Be substituted at the Ir position in non-crystalline Ir$_{45}$Ta$_{55}$, unweighted average over sites by PBEsol on r2SCAN geometries (remark: not checked against measurements; a learned potential made the glass; only 2 sites gave a value; sites were chosen for an easy hop of the host's atom) => impurity–vacancy binding energy with a neighboring V_Ir (positive values mean attraction) -0.10 eV, jump barrier into an adjacent iridium vacancy 1.36 eV
Sn substituted at the Ir position in non-crystalline Ir$_{45}$Ta$_{55}$, unweighted average over sites by r²SCAN (remark: not checked against measurements; a learned potential made the glass; only 2 sites gave a value; sites were chosen for an easy hop of the host's atom) => impurity–vacancy binding energy with a neighboring V_Ir (positive values mean attraction) 0.07 eV, jump barrier into an adjacent iridium vacancy 0.43 eV
Pd substituted at the Ir position in non-crystalline Ir$_{45}$Ta$_{55}$, unweighted average over sites by r²SCAN (remark: not checked against measurements; a learned potential made the glass; only 2 sites gave a value; sites were chosen for an easy hop of the host's atom) => impurity–vacancy binding energy with a neighboring V_Ir (positive values mean attraction) -0.02 eV, jump barrier into an adjacent iridium vacancy 0.84 eV